Computed values

| Crystal | Space group | Functional | Energy of mixing from K2SnO3 and K2SiO3 in the Pnma structure [meV/atom] |
|---|---|---|---|
| monoclinic SnK$_{4}$SiO$_{6}$ | P2$_{1}$/m, No. 11 | SevenNet-0+D3(BJ) (machine-learned potential) | 39.92 |